When a Cu(Si) center in Hf1 Pt1 Si1 [Pnma, no. 62] (1 in every 8 substituted) is calculated with r2SCAN+rVV10, the substitution energy is 1.80 eV. We ran r2SCAN+SOC on La substituting for U in UReB3 [P63/mmc] (1 in 6) and found that its substitution energy is 1.85 eV. When Ta substituting for Ag in chalcopyrite AgAlSe2 [I-42d] (1 in 10) is calculated with B1WC (remark: doubtful: the moment doesn't fit the electron count, so bands are partly filled on this k-mesh), the calculated widest gap near the Fermi level is 1.312 eV, the calculated gap between filled and empty levels is 0.000 eV, the net spin moment of the cell is 3.75 μB and the largest spin moment on one atom is 1.943 μB. As measured, undoped AgAlSe2 (chalcopyrite, I-42d) has a band gap of 2.55 eV. When F4 O2 Os1 Rb2 [C2/m, no. 12] is calculated with r²SCAN (remark: doubtful), the mean electron mass is 4.71 electron masses. When Mo5 Nb2 Ta1 W1 [Cm, no. 8] is calculated with PET-OMat-S (machine-learned potential), the energy of formation is -0.09 eV per atom. When Cu substituting for Si in Ba2Ga3Si [Fmmm] (1 in 4) is calculated with r²SCAN, the density of states within about 0.4 eV of the Fermi level is 0.500 states/eV per atom. When the (0001) surface of I3 Np1 [P63/m, no. 176] (film thickness 9.1 Å) is calculated with r²SCAN (remark: not the ground state), the electron affinity is 4.41 eV. We ran r²SCAN on a film with its surfaces parallel to the (110) planes of O4 Ti1 V1 (~14 Å thick ({112} of the parent tetragonal lattice), outermost O replaced by Se) (remark: doubtful: the cell isn't fully relaxed) and found that its largest spin moment on one atom is 1.231 μB. When an In(Bi)× center in Bi2 Cu1 In2 [C2/c, no. 15] (relative to the pure elements, supercell of 30 atoms) is calculated with PET-OMAD-S (machine-learned potential), the defect formation energy is -0.08 eV. When a V(O)× center in layered antiperovskite Li7O2Br3 [I4/mmm, no. 139] (24-atom simulation cell) is calculated with r2SCAN+D3(BJ)-ATM, the calculated widest gap near the Fermi level is 3.145 eV and the calculated gap between filled and empty levels is 2.013 eV. When a 2D form of Pt2 Se4 Te2 Zr1 [Cm, no. 8] (2L) is calculated with optB88-vdW, the density of states within about 0.2 eV of the Fermi level is 0.176 states/eV per atom. We ran r2SCAN+D4 on a N(C) center (3-fold site) in ZnC4H4O4 [C2, no. 5] (1 in every 16 substituted) and found that its net spin moment of the cell is 1 μB and its largest spin moment on one atom is 0.344 μB. When Au6 Ba2 Sr1 [P-31m, no. 162] is calculated with r²SCAN (remark: doubtful: the average over energy may be far from the value at the Fermi level itself, and can even change the other way), the density of states within about 0.4 eV of the Fermi level is 0.324 states/eV per atom. When Ga2 Ge4 Ir4 Sr1 [I-42m, no. 121] is calculated with SevenNet-0 (machine-learned potential), the lowest optical phonon at the zone centre (negative if imaginary) is 45.90 cm⁻¹. We ran r²SCAN on the (1 0 1) surface of B2 Hf2 Mn1 [P4/mbm, no. 127] (film thickness 4.4 Å) and found that its calculated band gap is 0.00 eV. When the (1 1 0) surface of Ba1 H4 Mg1 [Cmcm, no. 63] (film thickness 7.9 Å) is calculated with r²SCAN, the electron affinity is 0.80 eV.